First-principles data

rev-vdW-DF2 gives the band of the twist of CH2 bonded to C and Si (mixed with the rock of CH3 bonded to C; the higher in wavenumber of 2 such; one mode per cell) at the reacting site after the step Si-H* + Si(nPr)(OMe)3 → Si-Si(nPr)(OMe)2* + MeOH on H–Si(100)(2×1) with one Si–H bond per dimer atom (1.2 nm² surface cell) (remark: not checked against measurements; the product may have lower forms) an IR intensity per cell with the field normal to the surface of 0.6 km/mol.
rev-vdW-DF2 predicts that the band of the rock of CH3 bonded to N (mixed with the rock of CH3 bonded to C; the higher in wavenumber of 2 such; 2 modes per cell) at the reacting site after the step O-H* + O-Hf(NEtMe)3* → (O)2Hf(NEtMe)2* + HNEtMe (earlier: Hf(NEtMe)4 binds at O-H and loses NEtMe as HNEtMe) on a-SiO₂ with 4.1 surface OH sites per nm² (1.5 nm² surface cell) (remark: not checked against measurements; one small patch, and a learned potential made the glass; the product may have lower forms) has an IR intensity per cell with the field normal to the surface of 26 km/mol.